1. RhIrCu in P4/nmm: DFT (r2SCAN) electric field gradient V_zz at Ir -1.11 ×10²¹ V/m², (V_xx − V_yy)/V_zz at the Ir site 0.00, magnitude of e²qQ/h at the Ir site 21.9 MHz, max. NQR freq. (Ir) 11.0 MHz